Calculated properties

Q: What does rev-vdW-DF2 give for Pt2Bi2Te5 (P-3m1)?
A: The formation energy from the elements is -0.21 eV atom⁻¹.